Computed values

When Mg₂Ir₅B₂As (space group P4/mbm) is calculated with r2SCAN with spin–orbit coupling (remark: The undoped crystal's own electrons and holes change the coefficient by 10 μV/K or more up to 10²¹ per cm³ at 300 K, up to 10²¹ at 600 K and up to 10²¹ at 900 K, and the second set's often at heavier doping and lower temperature too. Those values, of which some even have their sign reversed, hang on the overlap, and on giving electrons and holes the same relaxation time. r2SCAN can close a real gap), the S (undoped, τ ∝ 1/DOS, 900 K) is -9 μV/K. When Ti₂TlC MAX phase is calculated with HSE06 with spin–orbit coupling, the S (undoped, τ ∝ 1/DOS, 900 K) is 7 μV/K. When ZrGeTe (space group P4/nmm) is calculated with r2SCAN with spin–orbit coupling (remark: The undoped crystal's own electrons and holes change the coefficient by 10 μV/K or more up to 10²¹ per cm³ at 300 K, up to 10²¹ at 600 K and up to 10²¹ at 900 K, and the second set's often at heavier doping and lower temperature too. Those values, of which some even have their sign reversed, hang on the overlap, and on giving electrons and holes the same relaxation time. r2SCAN can close a real gap. HSE06 gives these bands no gap), the S (undoped, τ ∝ 1/DOS, 300 K) is 8 μV/K. We ran r2SCAN with spin–orbit coupling on CsAg3Se2 (space group C2/m) (remark: The undoped crystal's own electrons and holes change the coefficient by 10 μV/K or more up to 10¹⁸ per cm³ at 600 K and up to 10¹⁹ at 900 K, and the second set's often at heavier doping and lower temperature too. Those values hang on the gap, and on giving electrons and holes the same relaxation time. r2SCAN usually makes a gap too narrow. HSE06 gives these bands a gap of 0.94 eV) and found that its S (undoped, τ ∝ 1/DOS, 300 K) is -819 μV/K, its S (undoped, τ ∝ 1/DOS, 600 K) is -410 μV/K and its S (undoped, τ ∝ 1/DOS, 900 K) is -274 μV/K. When CaLa₂Te₄ (space group I4̄2d) is calculated with r2SCAN with spin–orbit coupling, the S (undoped, τ ∝ 1/DOS, 600 K) is 33 μV/K. When BiInO₃ (bismuth indate) (space group Pcca) is calculated with r2SCAN with spin–orbit coupling, the S (undoped, τ ∝ 1/DOS, 900 K) is -949 μV/K. We ran HSE06 with spin–orbit coupling on CuInSeS (space group I2₁2₁2₁) and found that its S (undoped, τ ∝ 1/DOS, 600 K) is -798 μV/K and its S (undoped, τ ∝ 1/DOS, 900 K) is -518 μV/K. We ran r2SCAN with spin–orbit coupling on GaAl4Sb5 (space group Imm2) (remark: The undoped crystal's own electrons and holes change the coefficient by 10 μV/K or more up to 10¹⁸ per cm³ at 900 K, and the second set's often at heavier doping and lower temperature too. Those values hang on the gap, and on giving electrons and holes the same relaxation time. r2SCAN usually makes a gap too narrow. HSE06 gives these bands a gap of 1.38 eV) and found that its S (undoped, τ ∝ 1/DOS, 600 K) is 92 μV/K. When Ba₄P₂O (space group Cmce) is calculated with r2SCAN with spin–orbit coupling (remark: The undoped crystal's own electrons and holes change the coefficient by 10 μV/K or more up to 10¹⁸ per cm³ at 900 K, and the second set's often at heavier doping and lower temperature too. Those values hang on the gap, and on giving electrons and holes the same relaxation time. r2SCAN usually makes a gap too narrow. HSE06 gives these bands a gap of 1.58 eV), the S (undoped, τ ∝ 1/DOS, 600 K) is -1015 μV/K. We ran r2SCAN with spin–orbit coupling on Cu₂ZrSeS₂ (space group C2/m) (remark: The undoped crystal's own electrons and holes change the coefficient by 10 μV/K or more up to 10¹⁸ per cm³ at 600 K and up to 10¹⁹ at 900 K, and the second set's often at heavier doping and lower temperature too. Those values hang on the gap, and on giving electrons and holes the same relaxation time. r2SCAN usually makes a gap too narrow. HSE06 gives these bands a gap of 1.23 eV) and found that its S (undoped, τ ∝ 1/DOS, 300 K) is 368 μV/K and its S (undoped, τ ∝ 1/DOS, 600 K) is 39 μV/K. We ran r2SCAN with spin–orbit coupling on LiTaO₂ (space group P6₃/mmc) and found that its S (undoped, τ ∝ 1/DOS, 900 K) is 1017 μV/K. When ordered GeTe₀.₅Se₀.₅ (space group Pmc2₁) is calculated with r2SCAN with spin–orbit coupling (remark: The undoped crystal's own electrons and holes change the coefficient by 10 μV/K or more up to 10¹⁹ per cm³ at 600 K and up to 10²⁰ at 900 K, and the second set's often at heavier doping and lower temperature too. Those values hang on the gap, and on giving electrons and holes the same relaxation time. r2SCAN usually makes a gap too narrow. HSE06 gives these bands a gap of 0.36 eV), the S (undoped, τ ∝ 1/DOS, 300 K) is 51 μV/K. When CdBeTe₂ (space group Pmn2₁) is calculated with HSE06 with spin–orbit coupling, the S (undoped, τ ∝ 1/DOS, 900 K) is -343 μV/K. We ran r2SCAN with spin–orbit coupling on IrSbSe₄ (space group C2/m) (remark: The undoped crystal's own electrons and holes change the coefficient by 10 μV/K or more up to 10¹⁸ per cm³ at 600 K and up to 10¹⁹ at 900 K, and the second set's often at heavier doping and lower temperature too. Those values hang on the gap, and on giving electrons and holes the same relaxation time. r2SCAN usually makes a gap too narrow. HSE06 gives these bands a gap of 0.95 eV) and found that its S (undoped, τ ∝ 1/DOS, 300 K) is -16 μV/K. We ran HSE06 with spin–orbit coupling on LaBiS3 (space group P21/m) and found that its S (undoped, τ ∝ 1/DOS, 600 K) is -968 μV/K. We ran HSE06 with spin–orbit coupling on Zr2NiAs2 (space group P63/mmc) and found that its S (undoped, τ ∝ 1/DOS, 300 K) is 4 μV/K, its S (undoped, τ ∝ 1/DOS, 600 K) is 6 μV/K and its S (undoped, τ ∝ 1/DOS, 900 K) is 5 μV/K.